Computed values

* polar orthorhombic (Pca21) HfO2, (001) film at 0% biaxial strain, uniform polarization reversal with oxygen crossing the cation planes, through Pbcm: LDA (remark: the same calculation in r2SCAN+rVV10 missed its lab check; real films switch at far lower fields) intrinsic coercive field from the path's steepest slope (forward) 18.5 MV/cm, intrinsic coercive field from the path's steepest slope (backward) 18.5 MV/cm
* a-C:H with a hydrogen content of 36 at.% (simulation cell C₉₆H₅₄), one CO2 molecule, at the transition state in the bottleneck of one simulation cell, centered 1.74 Å from the nearest atom of the unperturbed glass, shortest contact C···H 1.78 Å: r2SCAN+rVV10 (remark: the glass is a bond-switching model; for the intact gas, which may also react with the glass) harmonic wavenumber of the guest with the glass held still (highest mode) 2360 cm-1, harmonic wavenumber of the guest with the glass held still (2nd highest mode) 1310 cm-1, harmonic wavenumber of the guest with the glass held still (3rd highest mode) 590 cm-1, harmonic wavenumber of the guest with the glass held still (4th highest mode) 490 cm-1, harmonic wavenumber of the guest with the glass held still (5th highest mode) 350 cm-1, harmonic wavenumber of the guest with the glass held still (6th highest mode) 300 cm-1
* free-standing puckered GeS ML with P at one S site: HSE06 (remark: a lower bound, as the guest's own compounds aren't counted; not checked against measurements) formation energy when neutral (Ge-rich, with P from black P) 1.33 eV, formation energy when neutral (S-rich, with P from black P) 1.77 eV
* 180° domain boundary on (31-40) in wurtzite AgI, IDB* with kinks 3.5 u.c. apart, migration step = shift of the existing kinks: r2SCAN+rVV10 (remark: not checked against measurements) change in polarization across the wall 43.6 μC/cm²
* Cl_O in amorphous In-Ga oxide (In:Ga = 1:1), site mean, EF set to the CBM, μ values = ½E(Cl₂) and ½E(O₂): HSE06 (remark: a learned potential made the glass; not checked against measurements; some of its traps are shallow in r2SCAN, and may ionise in a larger cell) formation energy (charge -1) 3.67 eV
* SiCl4 adsorbed on α-quartz SiO2(10-10) with 7.6 vicinal silanols per nm², coverage 0.76 per nm², intact: r2SCAN+rVV10 net Bader charge on the adsorbate 0.01 e, vacuum level shift on adsorption -0.02 eV
* clean Cu(100), ordered monolayer of the amine C8H19N (R-NH2 → RNH2*, R = octyl), 5.26 molecules per square nanometre, with 2 in the computational cell: r2SCAN+rVV10 on rev-vdW-DF2 geometries (remark: not checked against measurements) reaction energy per molecule (from the uncoated surface and the gas, negative if favourable) -1.33 eV, work function of the uncoated surface 4.66 eV
* a-InGaZnO (In:Ga:Zn = 1:3:2), Zn atom (bonded to 4 O at 1.94 to 2.10 Å), sample 4, generated by quenching, no defect introduced: r2SCAN with semicore states (remark: such values missed their lab check; a learned potential made the glass) quadrupole coupling C_Q of ⁶⁷Zn 17.4 MHz
* aqueous conversion of [Cu(C3H2O4)(H2O)3] (square pyramidal, doublet, ligand bound by 2 carboxyl O) to [Cu(C3H2O4)(H2O)4] (octahedral, doublet, ligand bound by 2 carboxyl O), balanced by liquid water; ligand, in any protonation state: malonate: PBE0-D3(BJ)/SMD//B3LYP-D4 with no outer waters (remark: not checked against measurements) standard Gibbs energy change at 25 °C 5.9 kJ/mol
* gaseous BiF, name: bismuth monofluoride: binary-encounter-Bethe (BEB) theory on Hartree-Fock orbitals with an ωB97M-V threshold (remark: not checked against measurements) total electron-impact ionization cross section at 10 eV 0.529 Å², total electron-impact ionization cross section at 12 eV 1.14 Å², total electron-impact ionization cross section at 15 eV 1.86 Å², total electron-impact ionization cross section at 20 eV 3.01 Å², total electron-impact ionization cross section at 30 eV 4.49 Å², total electron-impact ionization cross section at 50 eV 5.44 Å²
* δ-tantalum nitride (Fm-3m), structure optimized with r2SCAN: r2SCAN + Boltzmann transport with a constant mean free path (remark: not checked against measurements; the lattice has imaginary phonons at 295 K in one or more functionals) transverse orbital magnetoresistance Δρ/ρ (averaged over three axes, with field times mean free path at 100 T nm) 1.6 %, transverse orbital magnetoresistance Δρ/ρ (averaged over three axes, with field times mean free path at 1000 T nm) 26 %, longitudinal orbital magnetoresistance Δρ/ρ (averaged over three axes, with field times mean free path at 100 T nm) 0.37 %, longitudinal orbital magnetoresistance Δρ/ρ (averaged over three axes, with field times mean free path at 1000 T nm) 6.4 %
* H-covered Si₀.₅Ge₀.₅(100) surface (2×1, 1 H on each dimer atom), etch step (*Ge)(*GeH)(*Si)SiH + HF(g) → (*Ge)(*GeH)SiHF + *SiH (HF breaking the Si-Si back bond), scission of the 2.36 Å bond at the Si center initially coordinated by one H (1.49 Å), one Si (2.36 Å) and two Ge (2.40, 2.45 Å), 1.22 nm² cell: transition-state theory on r2SCAN+rVV10 (remark: this method missed its lab check on barriers; one random arrangement of the alloy) log10 of the rate of crossing the barrier in s⁻¹ (from the gas at 1 Torr, per free site, 25 °C) -18.5, log10 of the rate of crossing the barrier in s⁻¹ (from the gas at 1 Torr, per free site, 250 °C) -9.1, log10 of the rate of crossing the barrier in s⁻¹ (from the gas at 1 Torr, per free site, 600 °C) -4.0, log10 of the rate constant of crossing the barrier in s⁻¹ (from the adsorbed state, 25 °C) -12.9, log10 of the rate constant of crossing the barrier in s⁻¹ (from the adsorbed state, 250 °C) -2.2
* CuAl2 (I4/mcm), free-standing 0.57 nm thick (110) film, 5 atomic layers, both faces Al-terminated and cut 1.35 Å above the next Al layer, with 4.9 O atoms/nm² adsorbed in an ordered layer on the top face, 300 K, current along [001]: PBEsol on rescaled r2SCAN geometries (remark: not checked against measurements) ballistic conductance per width 3.21 G₀/nm, ballistic conductance per cross-sectional area 0.439 ×10¹⁵ S/m², ratio to the bulk's ballistic conductance per area 0.384, ratio to the bulk's conductivity (at the same constant relaxation time) 0.244, ratio to the clean film's ballistic conductance (along the same crystal direction) 0.467
* amorphous InGaZnO4 (cooled at 270 K/ps), O atom (bonded to 4 Zn; 3.70 Å from the defect) at an O vacancy holding two H (charge +2; as one H on metal and a hydroxyl; the missing O was bonded to 1 In, 1 Ga and 2 Zn; nearest metals Ga at 1.8 Å, Zn at 2.1 Å, In at 2.3 Å, Zn at 2.5 Å and Zn at 3.3 Å): HSE06 on r2SCAN geometries (remark: such values missed their lab check; a learned potential made the glass) quadrupole coupling C_Q of ¹⁷O 2.40 MHz
* RuCp2 adsorbed on Al-terminated RuAl(100): detailed balance with unit sticking on r2SCAN+rVV10//rev-vdW-DF2 (remark: the same calculation in rev-vdW-DF2 missed its lab check on binding energies) log10 of the desorption rate constant in s⁻¹ (200 °C) 10.0, log10 of the desorption rate constant in s⁻¹ (300 °C) 10.9, log10 of the desorption rate constant in s⁻¹ (400 °C) 11.6
* tetragonal zirconium dioxide (ZrO₂) (P4₂/nmc), Cu_Zr defect: HSE06 (remark: less sure for a partly filled d or f shell; the host's gap may be too narrow; this method missed its lab check) transition level above valence band (-2/-3) 3.79 eV, transition level below conduction band (-2/-3) 1.94 eV
* Si₂H₆ adsorbate on the clean (110) surface of tungsten, coverage 0.88 per nm², reacted: split into 2 × SiH3 (on W), 1 Si-Si bond opened: rev-vdW-DF2 (remark: the same calculation in r2SCAN+rVV10 missed its lab check; other products may be lower) reactive adsorption energy from the gas (negative if exothermic) -4.93 eV
* gaseous Al(SiH3)3, name: tris(silyl)aluminium: CCSD(T)//ωB97X-D3(BJ) (remark: not checked against measurements) vertical ionization energy 9.23 eV, adiabatic ionization energy 8.38 eV, vertical electron affinity 1.20 eV, adiabatic electron affinity 1.51 eV, anion vertical detachment energy 2.11 eV
* five-coordinate site of ScF₃(100), top Sc atom (originally bonded to 5 F) carrying 3 OCH3 (the surface has 3 F fewer), periodic surface cell, 1.62 nm² in area: r2SCAN+rVV10 (remark: a state may be metastable) Bader charge of the Sc atom 2.21 e, total Bader charge of the ligands -1.99 e, outward displacement of the Sc atom 0.02 Å, length of the Sc atom's shortest bond to the surface 2.00 Å, number of the Sc atom's remaining bonds to the surface 3
* HfO₂, tetragonal, S.G. P42/nmc, 12.5% of cation sites occupied by Ti, in-plane lattice fixed to the polar phase's (111) plane at 0% biaxial strain, most stable orientation of this phase, one Hf₂₈Ti₄O₆₄ special quasirandom structure: PBEsol (remark: not checked against measurements; the tetragonal cell is distorted, and is tetragonal only on average) mean optical permittivity 5.31
* H-precovered GaN(0001), reaction site excepted, reaction CH3* + H* → CH2* + H2(g) (elimination from an adsorbed fragment; the group's H leaves with the other site's H) at two neighbouring top atoms (Ga-CH3 and Ga-H), 3/4 ML H, 1.05 nm² supercell: transition-state theory on HSE06-D3(BJ)//r2SCAN+rVV10 (remark: not checked against measurements) log10 of the rate constant of crossing the barrier in s⁻¹ (700 °C) -0.4, log10 of the rate constant of crossing the barrier in s⁻¹ (900 °C) 1.7, log10 of the rate constant of crossing the barrier in s⁻¹ (1100 °C) 3.2
* rhombohedral NbBe₃ (R-3m), structure optimized with r2SCAN: r2SCAN + Boltzmann transport with a constant mean free path (remark: this method missed its lab check) ordinary weak-field Hall coefficient at 295 K (negative if electron-like) (field along a) -4.53 ×10⁻¹⁰ m³/C, ordinary weak-field Hall coefficient at 295 K (negative if electron-like) (field along c) -3.47 ×10⁻¹⁰ m³/C, ordinary weak-field Hall coefficient at 295 K (negative if electron-like) (averaged over directions) -4.18 ×10⁻¹⁰ m³/C
* F⁻ + SiHClBr⁺ ion-pair channel of gas-phase SiHFClBr under electron impact: B2GP-PLYP-D3(BJ)//ωB97X-D3(BJ) (remark: not checked against measurements) thermochemical threshold energy at 0 K 10.82 eV
* wurtzite beryllium oxide (P6₃mc), Cr_Be defect, q = -1, 5 unpaired spins: HSE06 on-site force constant of Cr (softest direction) 12.8 eV/Å², on-site force constant of Cr (intermediate direction) 12.8 eV/Å², on-site force constant of Cr (stiffest direction) 15.5 eV/Å²
* β-silicon nitride (P6₃/m), Y_Si defect, net magnetization 2 μB (q = +1), 1 μB (q = 0): HSE06 (remark: it has rearranged away from the named sites; such values missed their lab check) emission width at 0 K (electron capture at charge +1) 0.62 eV
* single Mo adatom on the Ru(0001) surface alloy with 25 at.% W in the outermost layer: transition-state theory on PBEsol with r2SCAN+rVV10's prefactor (remark: not checked against measurements; the added element's arrangement is assumed) rate per path of hopping in the easiest direction (25 °C) 0.00062 s⁻¹, rate per path of hopping in the easiest direction (100 °C) 0.90 s⁻¹, rate per path of hopping in the easiest direction (250 °C) 3600 s⁻¹, rate per path of hopping in the easiest direction (400 °C) 360000 s⁻¹
* conversion of one Mo(CH₂CHCHCH₂)₃(g) with 24 N₂O(g) to Mo(s), releasing 12 CO₂(g), 9 H₂(g) and 24 N₂(g): ωB97M(2) with measured sublimation enthalpies (remark: the same calculation in ωB97M-V missed its lab check) reaction enthalpy at 298 K -72.71 eV
* gaseous RuEt(CO)⁺, rearranged, cation of: carbonyl(ethyl)ruthenium: ωB97M-V//ωB97X-D3(BJ) (remark: a ground state's spin is unsure) ground-state spin multiplicity 1
* gas-phase dissociation ReO2Me → ReO2 + CH3: CCSD(T)//ωB97X-D3(BJ) (remark: not checked against measurements; some of this molecule's thresholds have a large triples correction) bond dissociation energy at 0 K 3.39 eV
* gaseous TaCl4(NHMe), name: tetrachloro(methylamido)tantalum: r2SCAN-D4//ωB97X-D3(BJ) (remark: not checked against measurements) vertical ionization energy 9.65 eV, adiabatic ionization energy 8.65 eV, vertical electron affinity 1.71 eV, adiabatic electron affinity 1.95 eV, anion vertical detachment energy 2.22 eV
* a-MgSiO₃, reaction Si-O + HF → Si-F + H-O of one molecule with one Si-O bond, one representative site: d(Si–O) = 1.7 Å, attacked Si neighbors 4 O, leaving O neighbors 2 Si + 1 Mg, ∠Si–O–X = 110°, 111° from this bond: transition-state theory on r2SCAN+rVV10 (remark: not checked against measurements; a learned potential made the glass; other bonds change too; rough, as the saddle's unstable mode wasn't resolved; no tunnelling or back reaction) log10 of the prefactor in s⁻¹ (including the zero-point term, 25 °C) 13.5, log10 of the prefactor in s⁻¹ (including the zero-point term, 400 °C) 13.2, log10 of the prefactor in s⁻¹ (including the zero-point term, 900 °C) 13.1
* gas-phase dissociative electron attachment e⁻ + SiH2(tBu) → SiH(tBu) + H⁻: CCSD(T)//ωB97X-D3(BJ) (remark: not checked against measurements) thermochemical threshold energy at 0 K 2.18 eV